First-principles data

Pd<sub>2</sub>C in I4/mcm, #140 by r2SCAN (remark: doubtful; without LO-TO splitting) => highest optical phonon frequency at Γ 248 1/cm
SrCu<sub>3</sub>Al<sub>2</sub> in P6/mmm, #191 by SevenNet-0 (machine-learned potential) (remark: without LO-TO splitting) => highest optical phonon frequency at Γ 324 1/cm